Relaxed structures from a DFT study of the reaction O-H* + SiCl4 → O-SiCl3* + HCl (first ligand exchange) on hydroxylated wurtzite ZnO(10-10), with 3.0 terminal OH, 3.0 bridging OH and 3.0 H2O per nm²

They can include metastable forms and reference structures, such as a clean host or a free molecule. Learned potentials proposed many of the starting structures, and made any amorphous part.

A slab (Cl3H31O80SiZn64), relaxed in r2SCAN+rVV10 with the first 88 atoms held:
179
Lattice="12.9027 0 0 0 10.3924 0 0 0 30" pbc="T T F"
H 1.854 4.167 6.003
H 8.318 4.17 6.008
H 1.847 9.373 6
H 8.319 9.37 6.008
H 6.069 4.037 6.57
H 12.515 4.037 6.569
H 6.075 9.238 6.571
H 12.517 9.236 6.568
O 1.286 4.003 6.761
O 5.088 4.026 6.765
O 7.744 4.007 6.762
O 11.533 4.026 6.764
O 1.282 9.206 6.76
O 5.092 9.226 6.764
O 7.747 9.205 6.763
O 11.533 9.224 6.76
H 4.942 3.122 7.176
H 11.389 3.121 7.174
H 4.946 8.321 7.171
H 11.388 8.32 7.169
H 1.544 2.453 7.562
H 7.999 2.456 7.565
H 1.546 7.647 7.561
H 8.002 7.651 7.565
O 4.84 1.925 8.349
O 11.291 1.925 8.347
Zn 1.596 5.087 8.326
Zn 8.048 5.091 8.327
O 4.841 7.121 8.347
O 11.292 7.121 8.347
Zn 1.595 10.286 8.326
Zn 8.048 10.287 8.33
Zn 4.858 0.016 8.387
Zn 11.307 0.016 8.384
O 1.598 1.899 8.387
O 8.049 1.902 8.389
Zn 4.857 5.212 8.388
Zn 11.308 5.212 8.388
O 1.599 7.095 8.386
O 8.051 7.097 8.39
Zn 3.285 2.573 9.286
Zn 6.37 2.577 9.334
Zn 9.738 2.574 9.289
Zn 12.822 2.575 9.333
O 3.223 4.545 9.29
O 9.675 4.546 9.292
Zn 3.287 7.769 9.285
Zn 6.372 7.772 9.333
Zn 9.739 7.77 9.288
Zn 12.823 7.772 9.332
O 3.223 9.742 9.289
O 9.676 9.742 9.292
O 0.008 4.541 9.365
O 6.46 4.542 9.366
O 0.007 9.737 9.365
O 6.46 9.737 9.367
O 3.217 1.942 11.145
O 9.669 1.943 11.146
O 3.217 7.139 11.144
O 9.669 7.139 11.147
O 0 1.941 11.18
O 6.451 1.942 11.181
Zn 0.002 5.164 11.217
Zn 3.221 5.161 11.169
Zn 6.453 5.164 11.218
Zn 9.673 5.161 11.171
O 0 7.138 11.18
O 6.451 7.138 11.181
Zn 0.001 10.359 11.217
Zn 3.221 10.357 11.169
Zn 6.452 10.36 11.218
Zn 9.673 10.357 11.171
Zn 1.617 2.58 12.08
Zn 4.825 2.575 12.082
Zn 8.068 2.58 12.08
Zn 11.278 2.576 12.082
O 1.624 4.546 12.136
O 4.824 4.545 12.131
O 8.075 4.546 12.136
O 11.277 4.545 12.132
Zn 1.617 7.776 12.079
Zn 4.826 7.771 12.081
Zn 8.068 7.777 12.08
Zn 11.279 7.772 12.082
O 1.623 9.742 12.136
O 4.824 9.74 12.131
O 8.075 9.743 12.136
O 11.276 9.74 12.132
O 8.051 7.157 13.947
O 11.291 7.151 13.948
O 1.604 1.963 13.953
O 4.835 1.96 13.957
O 8.049 1.962 13.951
O 11.293 1.96 13.955
Zn 1.611 5.192 13.99
Zn 4.833 5.185 13.984
Zn 8.062 5.189 13.988
Zn 11.291 5.179 13.984
O 1.611 7.163 13.961
O 4.832 7.157 13.96
Zn 1.615 10.385 13.991
Zn 4.833 10.379 13.985
Zn 8.062 10.387 13.989
Zn 11.291 10.381 13.983
Zn 3.217 2.592 14.882
Zn 6.447 2.571 14.913
Zn 9.668 2.581 14.879
Zn 12.901 2.577 14.912
O 6.449 4.548 14.911
O 0.005 4.555 14.921
O 3.22 4.569 14.928
O 9.672 4.553 14.902
Zn 3.222 7.773 14.909
Zn 6.451 7.785 14.897
Zn 9.67 7.777 14.875
Zn 12.894 7.78 14.896
O 3.222 9.746 14.919
O 9.673 9.749 14.9
O 0.004 9.756 14.921
O 6.451 9.762 14.924
O 9.657 1.949 16.722
O 3.215 1.971 16.731
O 9.664 7.151 16.717
Zn 3.31 0.006 16.761
O 6.443 1.969 16.794
O 12.894 1.96 16.787
Zn 3.293 5.191 16.781
Zn 6.401 5.185 16.757
Zn 9.753 5.188 16.75
Zn 12.816 5.188 16.777
O 3.224 7.159 16.785
O 6.449 7.155 16.758
O 12.883 7.156 16.763
Zn 6.39 10.387 16.785
Zn 9.751 10.376 16.751
Zn 12.826 10.382 16.781
Zn 4.82 2.63 17.714
Zn 11.261 2.622 17.702
O 1.607 4.508 17.694
O 4.847 4.548 17.742
O 8.066 4.508 17.68
O 11.282 4.528 17.728
Zn 1.592 7.729 17.715
Zn 8.067 7.691 17.744
Zn 4.844 7.84 17.714
Zn 11.266 7.817 17.718
O 1.619 9.724 17.682
O 4.843 9.741 17.74
O 8.069 9.7 17.689
O 11.285 9.726 17.728
Zn 1.61 2.492 17.761
Zn 8.074 2.507 17.764
H 1.584 5.013 18.536
H 8.117 5.084 18.495
H 1.671 10.254 18.521
H 8.12 10.254 18.514
H 4.969 5.63 18.814
H 11.184 0.532 18.916
H 4.734 0.551 18.939
H 11.172 5.739 18.942
O 1.941 1.434 19.327
O 8.376 1.412 19.319
O 11.033 1.437 19.319
O 4.579 1.455 19.337
O 5.107 6.551 19.264
O 8.361 6.588 19.295
O 10.996 6.644 19.323
O 1.496 6.69 19.341
H 10.052 1.445 19.514
H 3.591 1.463 19.523
H 10.012 6.639 19.508
H 4.544 6.586 20.047
H 7.725 6.708 20.005
H 1.384 1.583 20.097
H 7.815 1.575 20.082
Si 1.827 7.113 20.819
Cl 3.042 8.784 20.825
Cl 2.912 5.62 21.733
Cl 0.225 7.526 21.989

A slab (Cl3H31O80SiZn64), relaxed in r2SCAN+rVV10 with the first 88 atoms held:
179
Lattice="12.9027 0 0 0 10.3924 0 0 0 30" pbc="T T F"
H 1.854 4.167 6.003
H 8.318 4.17 6.008
H 1.847 9.373 6
H 8.319 9.37 6.008
H 6.069 4.037 6.57
H 12.515 4.037 6.569
H 6.075 9.238 6.571
H 12.517 9.236 6.568
O 1.286 4.003 6.761
O 5.088 4.026 6.765
O 7.744 4.007 6.762
O 11.533 4.026 6.764
O 1.282 9.206 6.76
O 5.092 9.226 6.764
O 7.747 9.205 6.763
O 11.533 9.224 6.76
H 4.942 3.122 7.176
H 11.389 3.121 7.174
H 4.946 8.321 7.171
H 11.388 8.32 7.169
H 1.544 2.453 7.562
H 7.999 2.456 7.565
H 1.546 7.647 7.561
H 8.002 7.651 7.565
O 4.84 1.925 8.349
O 11.291 1.925 8.347
Zn 1.596 5.087 8.326
Zn 8.048 5.091 8.327
O 4.841 7.121 8.347
O 11.292 7.121 8.347
Zn 1.595 10.286 8.326
Zn 8.048 10.287 8.33
Zn 4.858 0.016 8.387
Zn 11.307 0.016 8.384
O 1.598 1.899 8.387
O 8.049 1.902 8.389
Zn 4.857 5.212 8.388
Zn 11.308 5.212 8.388
O 1.599 7.095 8.386
O 8.051 7.097 8.39
Zn 3.285 2.573 9.286
Zn 6.37 2.577 9.334
Zn 9.738 2.574 9.289
Zn 12.822 2.575 9.333
O 3.223 4.545 9.29
O 9.675 4.546 9.292
Zn 3.287 7.769 9.285
Zn 6.372 7.772 9.333
Zn 9.739 7.77 9.288
Zn 12.823 7.772 9.332
O 3.223 9.742 9.289
O 9.676 9.742 9.292
O 0.008 4.541 9.365
O 6.46 4.542 9.366
O 0.007 9.737 9.365
O 6.46 9.737 9.367
O 3.217 1.942 11.145
O 9.669 1.943 11.146
O 3.217 7.139 11.144
O 9.669 7.139 11.147
O 0 1.941 11.18
O 6.451 1.942 11.181
Zn 0.002 5.164 11.217
Zn 3.221 5.161 11.169
Zn 6.453 5.164 11.218
Zn 9.673 5.161 11.171
O 0 7.138 11.18
O 6.451 7.138 11.181
Zn 0.001 10.359 11.217
Zn 3.221 10.357 11.169
Zn 6.452 10.36 11.218
Zn 9.673 10.357 11.171
Zn 1.617 2.58 12.08
Zn 4.825 2.575 12.082
Zn 8.068 2.58 12.08
Zn 11.278 2.576 12.082
O 1.624 4.546 12.136
O 4.824 4.545 12.131
O 8.075 4.546 12.136
O 11.277 4.545 12.132
Zn 1.617 7.776 12.079
Zn 4.826 7.771 12.081
Zn 8.068 7.777 12.08
Zn 11.279 7.772 12.082
O 1.623 9.742 12.136
O 4.824 9.74 12.131
O 8.075 9.743 12.136
O 11.276 9.74 12.132
O 1.595 1.962 13.951
O 4.842 1.962 13.957
O 8.05 1.967 13.953
O 11.294 1.957 13.956
Zn 1.601 5.183 13.991
Zn 4.84 5.197 13.978
Zn 8.061 5.192 13.985
Zn 11.293 5.176 13.991
O 11.286 7.15 13.951
O 1.607 7.154 13.954
O 4.853 7.165 13.96
O 8.042 7.159 13.955
Zn 1.6 10.385 13.989
Zn 4.839 10.382 13.983
Zn 8.066 10.39 13.987
Zn 11.297 10.377 13.987
Zn 3.209 2.59 14.867
Zn 6.451 2.574 14.909
Zn 9.675 2.582 14.882
Zn 12.898 2.584 14.927
O -0.001 4.558 14.925
O 3.238 4.563 14.903
O 6.444 4.556 14.935
O 9.663 4.554 14.902
Zn 3.224 7.782 14.873
Zn 6.455 7.797 14.922
Zn 9.668 7.777 14.879
Zn 12.894 7.758 14.91
O 0.003 9.738 14.924
O 9.673 9.749 14.898
O 3.218 9.752 14.897
O 6.456 9.771 14.93
Zn 3.284 0.012 16.737
O 9.655 1.947 16.724
O 3.209 1.979 16.718
Zn 3.12 5.191 16.741
Zn 6.47 5.24 16.744
Zn 9.769 5.193 16.749
O 3.23 7.154 16.731
O 9.652 7.154 16.723
Zn 9.759 10.376 16.748
O 12.897 1.948 16.789
O 6.448 1.986 16.8
Zn 12.895 5.128 16.836
O 12.897 7.134 16.78
O 6.451 7.181 16.809
Zn 6.394 10.385 16.795
Zn 12.83 10.384 16.783
Zn 4.805 2.529 17.691
Zn 11.271 2.614 17.702
O 1.618 4.524 17.732
O 4.836 4.535 17.715
O 8.06 4.509 17.696
O 11.28 4.517 17.716
Zn 1.603 7.742 17.681
Zn 4.809 7.848 17.711
Zn 11.275 7.806 17.703
O 1.622 9.715 17.687
O 8.074 9.713 17.694
O 11.286 9.716 17.723
O 4.822 9.765 17.712
Zn 8.089 2.51 17.776
Zn 1.604 2.598 17.775
Zn 8.087 7.719 17.8
H 8.147 5.086 18.514
H 1.673 10.296 18.502
H 8.12 10.27 18.519
H 4.798 5.025 18.56
H 11.183 0.515 18.909
H 1.679 5.656 18.854
H 11.24 5.718 18.909
H 4.721 0.542 18.967
O 1.927 1.396 19.274
O 8.364 1.405 19.326
O 11.036 1.42 19.316
O 8.444 6.543 19.284
O 1.778 6.571 19.296
O 11.075 6.621 19.307
O 4.546 1.45 19.353
O 4.585 6.823 19.395
H 3.547 1.445 19.502
H 10.059 1.431 19.521
H 10.088 6.607 19.478
H 2.72 6.622 19.554
H 1.379 1.537 20.05
H 7.804 1.568 20.09
H 7.983 6.702 20.112
Cl 6.411 8.857 20.692
Si 5.116 7.262 20.818
Cl 6.138 5.732 21.72
Cl 3.604 7.818 22.061

A slab (Cl3H31O80SiZn64), relaxed in r2SCAN+rVV10 with the first 88 atoms held:
179
Lattice="12.9027 0 0 0 10.3924 0 0 0 30" pbc="T T F"
H 1.854 4.167 6.003
H 8.318 4.17 6.008
H 1.847 9.373 6
H 8.319 9.37 6.009
H 6.069 4.037 6.57
H 12.515 4.037 6.569
H 6.075 9.238 6.571
H 12.516 9.236 6.568
O 1.286 4.004 6.761
O 5.088 4.026 6.765
O 7.744 4.007 6.762
O 11.533 4.026 6.764
O 1.282 9.206 6.76
O 5.092 9.226 6.764
O 7.748 9.205 6.763
O 11.533 9.224 6.76
H 4.942 3.122 7.176
H 11.389 3.121 7.174
H 4.946 8.321 7.171
H 11.388 8.32 7.169
H 1.544 2.453 7.562
H 7.999 2.456 7.565
H 1.546 7.647 7.561
H 8.002 7.651 7.565
O 4.84 1.925 8.349
O 11.291 1.925 8.347
Zn 1.596 5.087 8.326
Zn 8.048 5.091 8.327
O 4.842 7.121 8.347
O 11.292 7.121 8.347
Zn 1.596 10.286 8.326
Zn 8.048 10.287 8.33
Zn 4.858 0.016 8.388
Zn 11.308 0.016 8.384
O 1.598 1.9 8.387
O 8.049 1.902 8.39
Zn 4.858 5.212 8.388
Zn 11.308 5.212 8.388
O 1.599 7.095 8.386
O 8.051 7.097 8.39
Zn 3.285 2.573 9.286
Zn 6.37 2.577 9.334
Zn 9.738 2.574 9.288
Zn 12.822 2.575 9.333
O 3.223 4.545 9.29
O 9.675 4.546 9.292
Zn 3.287 7.769 9.285
Zn 6.372 7.772 9.333
Zn 9.739 7.77 9.288
Zn 12.823 7.772 9.332
O 3.223 9.742 9.289
O 9.676 9.742 9.292
O 0.008 4.541 9.365
O 6.46 4.542 9.366
O 0.007 9.737 9.365
O 6.46 9.737 9.367
O 3.217 1.942 11.145
O 9.669 1.943 11.146
O 3.217 7.139 11.144
O 9.669 7.139 11.147
O 0 1.941 11.18
O 6.451 1.942 11.182
Zn 0.002 5.164 11.217
Zn 3.221 5.161 11.169
Zn 6.453 5.164 11.218
Zn 9.673 5.161 11.171
O 0 7.138 11.18
O 6.451 7.138 11.181
Zn 0.001 10.359 11.217
Zn 3.221 10.357 11.169
Zn 6.452 10.36 11.218
Zn 9.673 10.357 11.171
Zn 1.617 2.58 12.08
Zn 4.825 2.576 12.082
Zn 8.068 2.58 12.08
Zn 11.278 2.576 12.082
O 1.624 4.546 12.136
O 4.824 4.545 12.131
O 8.075 4.546 12.136
O 11.277 4.545 12.132
Zn 1.617 7.776 12.079
Zn 4.826 7.771 12.081
Zn 8.068 7.777 12.08
Zn 11.279 7.772 12.082
O 1.624 9.742 12.136
O 4.824 9.74 12.131
O 8.075 9.743 12.136
O 11.276 9.74 12.132
O 8.054 7.156 13.947
O 1.602 1.963 13.953
O 4.838 1.962 13.957
O 8.048 1.963 13.952
O 11.294 1.959 13.956
Zn 1.608 5.192 13.99
Zn 4.836 5.185 13.984
Zn 8.059 5.188 13.989
Zn 11.291 5.179 13.985
O 1.604 7.161 13.957
O 4.839 7.157 13.957
O 11.292 7.151 13.951
Zn 1.612 10.385 13.99
Zn 4.839 10.381 13.983
Zn 8.06 10.388 13.988
Zn 11.291 10.38 13.984
Zn 3.216 2.591 14.878
Zn 6.448 2.576 14.916
Zn 9.668 2.581 14.879
Zn 12.9 2.576 14.916
O 0.004 4.554 14.925
O 3.22 4.566 14.92
O 6.448 4.553 14.921
O 9.671 4.553 14.902
Zn 3.221 7.778 14.887
Zn 6.455 7.783 14.899
Zn 9.671 7.775 14.88
Zn 12.893 7.777 14.905
O 9.671 9.748 14.897
O 0.004 9.753 14.921
O 3.224 9.75 14.91
O 6.452 9.761 14.926
Zn 3.313 0.016 16.75
O 3.216 1.98 16.73
O 9.656 1.95 16.723
O 9.667 7.151 16.723
Zn 9.745 10.378 16.745
Zn 6.39 0 16.787
O 6.442 1.974 16.797
O 12.896 1.957 16.791
Zn 3.292 5.187 16.772
Zn 6.392 5.185 16.774
Zn 9.749 5.187 16.75
Zn 12.818 5.184 16.782
O 3.225 7.154 16.752
O 6.456 7.155 16.764
O 12.887 7.153 16.777
Zn 12.828 10.377 16.784
Zn 4.819 2.64 17.716
Zn 11.261 2.614 17.705
O 1.609 4.506 17.701
O 8.066 4.509 17.688
O 11.28 4.521 17.726
Zn 1.61 7.726 17.703
Zn 4.841 7.844 17.678
Zn 11.268 7.819 17.73
O 1.631 9.721 17.666
O 4.838 9.745 17.734
O 8.066 9.702 17.69
O 11.278 9.726 17.718
Zn 1.612 2.486 17.768
Zn 8.075 2.507 17.769
O 4.836 4.559 17.755
Zn 8.073 7.695 17.754
H 1.606 5.007 18.543
H 8.116 5.081 18.506
H 1.673 10.25 18.508
H 8.12 10.257 18.514
H 11.186 0.519 18.91
H 4.743 0.555 18.935
H 4.865 5.689 18.85
H 11.16 5.706 18.913
O 1.953 1.413 19.324
O 8.378 1.408 19.32
O 11.04 1.423 19.32
O 4.589 1.459 19.334
O 4.949 6.611 19.288
O 8.358 6.593 19.307
O 11.006 6.611 19.314
O 1.648 6.71 19.351
H 10.06 1.434 19.519
H 3.603 1.46 19.526
H 10.027 6.622 19.518
H 4.224 6.712 19.922
H 7.742 6.728 20.032
H 1.381 1.522 20.088
H 7.816 1.57 20.083
Cl 0.106 8.924 20.723
Si 1.293 7.252 20.789
Cl 3.025 7.836 21.751
Cl 0.404 5.843 21.952

A slab (Cl3H31O80SiZn64), relaxed in r2SCAN+rVV10 with the first 88 atoms held:
179
Lattice="12.9027 0 0 0 10.3924 0 0 0 30" pbc="T T F"
H 1.854 4.167 6.003
H 8.318 4.17 6.008
H 1.847 9.373 6
H 8.319 9.37 6.009
H 6.069 4.037 6.57
H 12.515 4.037 6.569
H 6.075 9.238 6.571
H 12.516 9.236 6.568
O 1.286 4.004 6.761
O 5.088 4.026 6.765
O 7.744 4.007 6.762
O 11.533 4.026 6.764
O 1.282 9.206 6.76
O 5.092 9.226 6.764
O 7.748 9.205 6.763
O 11.533 9.224 6.76
H 4.942 3.122 7.176
H 11.389 3.121 7.174
H 4.946 8.321 7.171
H 11.388 8.32 7.169
H 1.544 2.453 7.562
H 7.999 2.456 7.565
H 1.546 7.647 7.561
H 8.002 7.651 7.565
O 4.84 1.925 8.349
O 11.291 1.925 8.347
Zn 1.596 5.087 8.326
Zn 8.048 5.091 8.327
O 4.842 7.121 8.347
O 11.292 7.121 8.347
Zn 1.596 10.286 8.326
Zn 8.048 10.287 8.33
Zn 4.858 0.016 8.388
Zn 11.308 0.016 8.384
O 1.598 1.9 8.387
O 8.049 1.902 8.39
Zn 4.858 5.212 8.388
Zn 11.308 5.212 8.388
O 1.599 7.095 8.386
O 8.051 7.097 8.39
Zn 3.285 2.573 9.286
Zn 6.37 2.577 9.334
Zn 9.738 2.574 9.288
Zn 12.822 2.575 9.333
O 3.223 4.545 9.29
O 9.675 4.546 9.292
Zn 3.287 7.769 9.285
Zn 6.372 7.772 9.333
Zn 9.739 7.77 9.288
Zn 12.823 7.772 9.332
O 3.223 9.742 9.289
O 9.676 9.742 9.292
O 0.008 4.541 9.365
O 6.46 4.542 9.366
O 0.007 9.737 9.365
O 6.46 9.737 9.367
O 3.217 1.942 11.145
O 9.669 1.943 11.146
O 3.217 7.139 11.144
O 9.669 7.139 11.147
O 0 1.941 11.18
O 6.451 1.942 11.182
Zn 0.002 5.164 11.217
Zn 3.221 5.161 11.169
Zn 6.453 5.164 11.218
Zn 9.673 5.161 11.171
O 0 7.138 11.18
O 6.451 7.138 11.181
Zn 0.001 10.359 11.217
Zn 3.221 10.357 11.169
Zn 6.452 10.36 11.218
Zn 9.673 10.357 11.171
Zn 1.617 2.58 12.08
Zn 4.825 2.576 12.082
Zn 8.068 2.58 12.08
Zn 11.278 2.576 12.082
O 1.624 4.546 12.136
O 4.824 4.545 12.131
O 8.075 4.546 12.136
O 11.277 4.545 12.132
Zn 1.617 7.776 12.079
Zn 4.826 7.771 12.081
Zn 8.068 7.777 12.08
Zn 11.279 7.772 12.082
O 1.624 9.742 12.136
O 4.824 9.74 12.131
O 8.075 9.743 12.136
O 11.276 9.74 12.132
O 11.288 1.941 13.943
O 8.057 1.955 13.941
O 8.04 7.158 13.948
O 4.836 1.945 13.95
O 1.606 1.963 13.957
Zn 1.613 5.191 13.988
Zn 4.829 5.193 13.979
Zn 8.06 5.192 13.983
Zn 11.286 5.189 13.98
O 1.607 7.163 13.956
O 4.817 7.165 13.962
O 11.297 7.162 13.959
Zn 1.622 10.386 13.997
Zn 4.81 10.363 14.004
Zn 8.078 10.382 13.985
Zn 11.314 10.363 13.997
Zn 3.231 2.571 14.882
Zn 6.452 2.588 14.876
Zn 9.671 2.569 14.872
Zn 12.884 2.577 14.882
O 3.222 4.546 14.903
O 9.669 4.542 14.885
O 6.448 4.563 14.906
O 12.901 4.552 14.903
Zn 0.006 7.781 14.913
Zn 3.208 7.804 14.907
Zn 6.436 7.765 14.916
Zn 9.659 7.78 14.865
O 6.459 9.738 14.88
O 9.688 9.749 14.913
O 0.027 9.76 14.968
O 3.2 9.778 14.995
O 3.218 1.924 16.747
O 9.666 1.939 16.714
O 6.464 1.959 16.736
Zn 3.298 5.246 16.733
Zn 9.727 5.167 16.733
O 9.617 7.132 16.701
Zn 6.43 10.382 16.718
O 12.873 1.929 16.755
Zn 6.383 5.191 16.765
Zn 12.824 5.211 16.756
O 3.188 7.212 16.766
O 6.415 7.161 16.792
O 12.9 7.182 16.789
Zn 0.005 10.348 16.844
Zn 9.785 10.373 16.768
Zn 3.225 10.338 16.903
Zn 1.602 2.599 17.552
O 1.614 4.549 17.6
Zn 8.065 2.498 17.736
Zn 4.841 2.618 17.654
Zn 11.262 2.625 17.693
O 4.823 4.516 17.68
O 8.054 4.5 17.677
O 11.281 4.528 17.681
Zn 11.223 7.744 17.668
O 8.089 9.699 17.673
O 11.315 9.678 17.74
O 4.896 9.757 17.686
Zn 1.59 7.711 17.835
Zn 8.043 7.697 17.762
Zn 4.808 7.841 17.765
O 1.6 9.801 18.043
H 1.648 5.13 18.454
H 8.098 5.064 18.5
H 8.115 10.265 18.493
H 4.956 0.45 18.786
H 4.754 5.639 18.84
H 11.14 5.686 18.905
H 11.128 0.627 19.075
H 12.285 9.307 19.053
O 5.013 1.373 19.248
O 8.345 1.408 19.296
O 1.852 6.41 19.252
O 4.62 6.531 19.292
O 8.323 6.58 19.301
O 10.98 6.592 19.296
O 10.935 1.546 19.358
H 9.937 1.53 19.518
H 3.656 6.532 19.522
H 10.003 6.6 19.504
Cl 1.541 1.798 19.705
O 12.89 9.122 19.812
Si 1.391 9.96 19.838
H 4.321 1.381 19.921
H 7.731 1.542 20.023
H 1.289 6.549 20.021
H 7.762 6.735 20.066
Cl 3.279 9.096 20.179
Cl 1.173 10.313 21.961
